HfO<sub>4</sub>Zr (space group No. 7), N-Y pair (N<sub>O</sub>–Y<sub>Hf</sub>), polar orthorhombic phase, Hf and Zr in alternate (001) planes, charge +3, spin 1/2, on the O site with 2 Hf and 1 Zr at a mean 2.11 Å, about C1 symmetry, nucleus: Zr with 6 O at 1.99 to 2.24 Å and 1 N at 2.26 Å, 2.26 Å from the atom with the most spin
functional: HSE06
f component of the site's PAW-sphere spin magnetisation: 0.002 electrons

baddeleyite (O<sub>2</sub>Zr), C-Sc pair (C<sub>O</sub>–Sc<sub>Zr</sub>), charge 0, spin 1/2, on the O site with 3 Zr at a mean 2.09 Å, about C1 symmetry, nucleus: Zr with 6 O at 2.04 to 2.34 Å and 1 C at 2.41 Å, 2.41 Å from the atom with the most spin
functional: HSE06
remark: this charge is never the stable one
f component of the site's PAW-sphere spin magnetisation: 0.001 electrons